Computed values

ordered Hf0.5Zr0.5O2 (space group #7), C-Y pair (C_O–Y_Zr), polar orthorhombic phase, Hf and Zr in alternate (001) planes, charge +2, spin 1/2, on the O site with 2 Hf and 2 Zr at a mean 2.19 Å, about C1 symmetry, nucleus: Hf with 7 O at 2.03 to 2.27 Å, 3.23 Å from the atom with the most spin by r2SCAN on HSE06 geometries (remark: the isotropic part lacks core polarization) -> isotropic ¹⁷⁷Hf hyperfine coupling a 30.4 MHz, axial ¹⁷⁷Hf hyperfine coupling b (A∥ = a + 2b) 1.78 MHz
amorphous HfO2 with 6.7 F per nm², Al atom (bonded to 2 C and Cl, and to O of the surface) of intact adsorbed AlMe2Cl, coverage 0.84 per nm² by PBEsol ΔSCF on r2SCAN+rVV10 geometries (remark: its lab check passed, but had no case like this; one small patch, and a learned potential made the glass; the surface is metastable, as it has a lower form; its calibration, in a metal, may not carry over) -> core-level Al 2p3/2 binding energy (from the vacuum level of the adsorbate-free surface, calibrated to one measured line) 78.70 eV
RuO4 on Ru/Si-terminated CsCl-type RuSi(110) precovered with 12.3 O atoms per square nanometre, cell cross-section 0.97 nm^2 by r2SCAN+rVV10//rev-vdW-DF2 (remark: the same calculation in rev-vdW-DF2 missed its lab check on clean surfaces; the surface itself rearranges; the layer rearranges into a higher form than its reference, and a lower one may exist; an adsorbed state may be short-lived; the layer has a lower arrangement that the search missed; the search may have missed a lower arrangement of the layer; may include a further rebuilding of the surface) -> adsorption energy (negative if bound) -5.81 eV, change in adsorption energy from the clean surface (positive if weaker) -0.37 eV
Si0.5Ge0.5(100) (2×1), H-capped on every dimer atom, with 6.5 nm⁻² of extra O added, recoil ejection of SiHO2 from the surface, kick along the outward normal to the group SiHO2 as a whole with ligands that it shared with its neighbours, which has 1 Si-O, 1 O-Ge and 1 O-Si bonds to the surface and whose Si lies 1.21 Å below the highest atom, 1.22 nm² cell at 0 K, one trajectory after a recoil of 16.16 eV by r2SCAN molecular dynamics -> magnetic moment within the SiHO2's atomic spheres (at 85.15 fs) 0.33 μB, magnetic moment within the SiHO2's atomic spheres (at 104.65 fs) 0.46 μB
bare WC(0001), ending in W, ordered monolayer of the carboxylic acid C13H26O2 (R-COOH → RCOO* + ½ H2, R = dodecyl), 3.9 molecules/nm², 2 per cell by BEEF-vdW on rev-vdW-DF2 geometries (remark: not checked against measurements) -> work function of the uncoated surface 5.11 eV
reaction W((CH3)3CN)2(N(CH3)2)2(g) + CH3OH(g) → W(s) + HN(CH3)2(g) + CH3NCH2(g) + 2 CH3CN(g) + CO(g) + 4 CH4(g) by rev-vdW-DF2 (remark: this method missed its lab check, putting depositions too far uphill) -> electronic reaction energy 3.28 eV, reaction free energy with each gas at 1 bar (200 °C) -2.35 eV, reaction free energy with each gas at 1 bar (300 °C) -3.39 eV, reaction free energy with each gas at 1 bar (400 °C) -4.42 eV
Ir(acac)3(ads) → Ir(CH3C(O)CC(CH3)O)(acac)2(ads) + H(ads) on Al-precovered Ir(111) (11.2 Al/nm²), 1.61 nm² cell, acac: acetylacetonate by rev-vdW-DF2 (remark: this method missed its lab check on clean surfaces' barriers; the surface itself rearranges; the layer rearranges into a higher form than its reference, and a lower one may exist; the search may have missed a lower arrangement of the layer) -> activation barrier from the adsorbed reactant 1.32 eV
the reactant complex of the gas-phase reaction MoCl5 + SiH3OH → Mo(OSiH3)Cl4 + HCl, doublet; second reactant: a molecular model of a lone silanol, in its smallest model; surface modeled: silica by ωB97X-D3(BJ) -> Mo-Cl distance (bond that the reaction breaks) 2.30 Å, Mo-Cl Mayer bond order (bond that the reaction breaks) 1.06, H-O distance (bond that the reaction breaks) 0.97 Å, H-O Mayer bond order (bond that the reaction breaks) 0.91, Mo-O distance (bond that the reaction forms) 2.27 Å, Mo-O Mayer bond order (bond that the reaction forms) 0.30
Ga-Zn-O in the amorphous phase (Ga:Zn at. ratio 5:1), O atom (neighbours Ga at 1.91 Å (which has 4 O), Ga at 1.92 Å (4 O), Ga at 1.95 Å (5 O); 1.63 Å from the defect) at an O vacancy (charge +2; the missing O was bonded to 2 Ga and 1 Zn; nearest metals Ga at 1.8 Å, Zn at 2.4 Å, Ga at 2.5 Å, Ga at 3.2 Å and Ga at 3.5 Å) by r2SCAN with a full core hole (remark: such values missed their lab check; a learned potential made the glass) -> shift of the onset of the O K-edge absorption (relative to the same atom without the defect) -0.26 eV, shift of the centroid of the O K-edge absorption (relative to the same atom without the defect) -0.05 eV
amorphous Ga2O3 (a-Ga2O3), O atom (bonded to 3 Ga; 3.21 Å from the defect) at interstitial H (charge +1; as a hydroxyl; nearest metals Ga at 2.4 Å, Ga at 2.7 Å, Ga at 3.1 Å, Ga at 3.3 Å and Ga at 3.3 Å) by r²SCAN (remark: not checked against measurements; a learned potential made the glass; without the cell's charged background, about 0.2 eV higher per unit of positive charge; with the core hole its sign may differ) -> initial-state O 1s binding-energy shift (relative to its element's mean in the defect-free film) 0.65 eV, initial-state O 1s binding-energy shift (relative to the same atom without the defect) 0.10 eV
rock salt AlN with Ga on 16.7% of the cation sites and Y on 16.7% of the cation sites, stress-free, one quasi-random Al32Ga8Y8N48 cell by HSE06 on r2SCAN+rVV10 geometries (remark: this method missed its lab check) -> computed band gap (counting any defect levels) 3.73 eV
aqueous Zr–N bond cleavage by H2O2 (O–O bond intact) in the Zr(OH)3-NHZr(OH)3 cluster model of an oxidized zirconium nitride surface, microsolvated by 3 extra waters, 1 mol/L etchant, metal binds the entering ligand first by PBE0-D3(BJ)/SMD//B3LYP-D4 (remark: this method missed its lab check; includes the metal's uptake of water; the metal may hold too few waters; forms with a further bridge, which can be much lower, were left out) -> Gibbs energy of the second transition state relative to the separated reactants (H transfer, 25 °C) -109.7 kJ/mol
reaction Ti(HCl)CpNCl* → TiCpNCl* + HCl* on N/Ti-terminated TiN(100) by harmonic transition-state theory on optB88-vdW//rev-vdW-DF2 (remark: the same calculation in rev-vdW-DF2 missed its lab check on barriers; no saddle was found on the path; a reactant or product has no intact minimum) -> log10 of the forward rate constant in s⁻¹ (200 °C) 11.2, log10 of the forward rate constant in s⁻¹ (300 °C) 11.7, log10 of the forward rate constant in s⁻¹ (400 °C) 12.1
the reaction Mo((CH3)3CN)2Cl2* → Mo((CH3)3CN)2Cl* + Cl* on Mo(110) precovered with 14.3 Zn per nm², 1.75 nm² cell by harmonic transition-state theory on r2SCAN+rVV10//rev-vdW-DF2 (remark: the same calculation in rev-vdW-DF2 missed its lab check on clean surfaces' barriers; may be too fast, as any rise to the separated fragments isn't counted) -> log10 of the reaction probability per collision from the gas (300 °C) 0.0
wurtzite-structure Al0.67Sc0.33N containing 8.33 at.% calcium and 8.33 at.% titanium relative to total cations, no applied stress, one SQS realization with cell contents Al24Sc16Ti4Ca4N48 by LDA (remark: not checked against measurements) -> lattice constant a 3.357 Å, lattice constant c 4.794 Å
adsorbed Mo monomer on Al(111) stretched biaxially by 3% by transition-state theory on RPBE with r2SCAN+rVV10's prefactor (remark: not checked against measurements; functionals disagree on its spin; the prefactor is assumed, and may be tenfold off) -> rate per path of exchange with a surface atom (25 °C) 1.7e+11 s⁻¹, rate per path of exchange with a surface atom (100 °C) 3.8e+11 s⁻¹
hydroxylated α-cristobalite SiO2(101) with 4.9 single silanols per nm², etch step (*CH2)2(*O)SiF + HF(g) + NH3(g) → (*CH2)(*O)SiF2 + *CH3 + NH3(g) (HF breaking the Si-C back bond, with NH3 as the proton's relay; CH2 in place of two of the site's O neighbours), 1.63 nm^2 surface supercell by RPBE//r2SCAN+rVV10 (remark: r2SCAN+rVV10 missed its lab check on barriers; a higher saddle may lie on the way; the saddle covers only a later part of the step; the saddle covers only part of the step) -> reverse barrier (from the adsorbed products) 1.73 eV
orthorhombic (Pca2_1) Hf0.5Zr0.5O2(001) ferroelectric capacitor with W(110) electrodes at zero bias, 8 cation planes thick, ordered alloy, bcc W strained to fit the film, abrupt single-domain model, polarization counted from cubic fluorite, with Hf in place of all the outermost cations at its top interface, polarized away from the top interface by r2SCAN+rVV10 (remark: not checked against measurements) -> out-of-plane polarization in the film's middle as a share of the bulk's 108 %
Si2Cl6/C6H6-covered tetragonal MoSi2(112) (Si-terminated, 1.8 C6H6/nm²), cell cross-section 1.65 nm^2 by rev-vdW-DF2 -> net Bader charge on the adsorbate -0.04 e, work function change on adsorption -0.06 eV, highest harmonic wavenumber of the adsorbate 595 cm-1
ZnTe (space group #216), O atom occupying a Te lattice site (O_Te), charge state 0, optimized geometry with off-center O, 1E20 defects/cc by HSE06 (partly with r2SCAN force constants) + T-matrix and Boltzmann transport (remark: the same calculation in r2SCAN missed its lab check) -> mean phonon-defect scattering rate from the force-constant change alone (0.5 THz) 0.40 ns⁻¹, mean phonon-defect scattering rate from the force-constant change alone (1 THz) 25 ns⁻¹, mean phonon-defect scattering rate from the force-constant change alone (1.5 THz) 46 ns⁻¹, mean phonon-defect scattering rate from the force-constant change alone (2 THz) 79 ns⁻¹
orthorhombic (Pca2_1) HfO2(111) ferroelectric capacitor with Ru(0001) electrodes at zero bias, 6 cation planes thick, hcp Ru strained to fit the film, abrupt single-domain model, polarization counted from cubic fluorite, with 1 O added for each outermost cation at its top interface, polarized away from the top interface by PBEsol on r2SCAN+rVV10 geometries (remark: the same calculation in HSE06 missed its lab check) -> electron barrier (interface that the polarization points away from) 2.57 eV, electron barrier (interface that the polarization points toward) 2.02 eV, hole barrier (interface that the polarization points away from) 1.72 eV, hole barrier (interface that the polarization points toward) 2.27 eV
atomic Cl adsorbed on RhSi(011) (MnP-type, indexed with b < a < c, Si termination) pre-dosed to 20.2 Rh per nm², cell cross-section 1.58 nm^2 by optB88-vdW//rev-vdW-DF2 (remark: the same calculation in rev-vdW-DF2 missed its lab check on clean surfaces) -> adsorption energy (negative if bound) -3.77 eV, change in adsorption energy from the clean surface (positive if weaker) -0.14 eV
O on C's site with added H near the interface of nitrided SiO2 on the polar faces of 4H-SiC, 0.9 Å into the 4H-SiC from interface 1, the Si face, (0001), of 4H-SiC against nitrided SiO2 by HISS (remark: one site in one model; shallow levels aren't counted) -> stable charge with the Fermi level at the VBM of 4H-SiC 3 e, stable charge with the Fermi level at the CBM of 4H-SiC -1 e
SiHCl3/Si-terminated TaSi2(10-12) with an F precoverage of 15.7 nm⁻², cell cross-section 1.53 nm^2 by RPBE//rev-vdW-DF2 (remark: the same calculation in rev-vdW-DF2 missed its lab check on clean surfaces; the surface itself rearranges; the layer rearranges into a lower form than its reference; an adsorbed state may be short-lived; the layer has a lower arrangement that the search missed; the search may have missed a lower arrangement of the layer; may include a further rebuilding of the surface) -> change in adsorption energy from the clean surface (positive if weaker) -0.05 eV
Ga-site vacancy close to the SiO2/GaN(1-100) interface, depth 6.2 Å in GaN from interface 2, 4 N nearest neighbours by HISS (remark: one site in one model; shallow levels aren't counted; the defect moves or rebonds away from this site; a broken-symmetry spin state) -> stable charge with the Fermi level at the VBM of GaN 3 e, stable charge with the Fermi level at the CBM of GaN -3 e
rupture of the Si–N linkage of Si(NH2)3–NHSi(OH)3 (a molecular model of silicon nitride) by HF and H3O⁺ acting together in water, 1 M pre-complexed etchant, +3 explicit H2O, associative route by ωB97M-V/C-PCM//B3LYP-D4 (remark: this method missed its lab check; probably overstates the barrier, as another protonated group would leave first; ωB97M-V's Si-N barriers are far below those from measured etch rates) -> Gibbs energy barrier at 25 °C (largest rise from the reactants or any minimum reached first) 68.0 kJ/mol, log10 of the Eyring rate per bond in s⁻¹ (25 °C, 1 mol/L of preassociated etchant) 0.9
4H-SiC (space group #186), Cl-N pair (Cl_C–N_C), 4H polytype, charge +1, spin 1/2, on the hexagonal site of C and the hexagonal site of C, about C1 symmetry, nucleus: Cl with 3 Si at 2.21 to 2.43 Å, part of the defect, 2.43 Å from the atom with the most spin by r2SCAN on HSE06 geometries (remark: the isotropic part lacks core polarization; in a test radical the isotropic part was over 25% off the all-electron value) -> isotropic ³⁵Cl hyperfine coupling a 47.0 MHz, axial ³⁵Cl hyperfine coupling b (A∥ = a + 2b) 1.84 MHz
CdTe:I (F-43m, N_I = 4.5×10²⁰ cm⁻³, 3.12% of Te sites), periodic dopant array, charge state q = 0, cell fixed to the undoped r2SCAN+rVV10 lattice, no SOC by r²SCAN (remark: not checked against measurements; the sampled k-points may miss some valleys) -> Fermi level above the conduction band edge (undoped host with as many electrons in jellium) 1.006 eV
the aqueous cleavage of the Si-O bond of Si(OH)F2-OH by H2PO4⁻, 3 further explicit waters, etchant at 1 mol/L, associative path by ωB97M-V/SMD//B3LYP-D4 (remark: this method missed its lab check) -> Gibbs energy barrier at 25 °C (largest rise from the reactants or any minimum reached first) 37.0 kJ/mol, log10 of the Eyring rate per bond in s⁻¹ (25 °C, 1 mol/L of etchant) 6.3, log10 of the second-order Eyring rate constant per bond in L mol⁻¹ s⁻¹ (25 °C, dilute limit) 8.1
HfN (space group #225), Ar interstitial migration, lowest-energy state has Ar occupying a N site with that N displaced, Ar partial pressure 1 bar, assuming dilute solution and no compound by r2SCAN+rVV10 + harmonic transition-state theory on rescaled r2SCAN geometries and vibrations (remark: not checked against measurements; the small cell strains the interstitial, raising its energy; the small cell strains the saddle, raising its energy; one saddle of the network is mostly a move of host atoms, with an assumed prefactor) -> log10 of the permeability in atoms/(m s) (100 °C) -199.8, log10 of the permeability in atoms/(m s) (400 °C) -103.9, log10 of the permeability in atoms/(m s) (800 °C) -59.3
wurtzite AlN, Be atom occupying an Al lattice site (Be_Al), defect charge of -1 by r²SCAN (remark: such values missed their lab check) -> initial-state N 1s binding-energy shift from the perfect crystal (mean over 4 atoms 1.8 Å from the defect's centre) -0.95 eV, initial-state N 1s binding-energy shift from the perfect crystal (one atom 3.1 Å from the defect's centre) -0.62 eV
Br-adsorbed Ag(111) (θ = 10.4 Br/nm², initially adsorbate-free surface), reaction HBr(g) → Br(surface) + 1/2 H2(g), 0.86 nm^2 surface supercell by rev-vdW-DF2//r2SCAN+rVV10 (remark: r2SCAN+rVV10 missed its lab check; a rebuilt layer, which a real surface needn't reach) -> mean reaction energy (from zero up to this coverage) -0.73 eV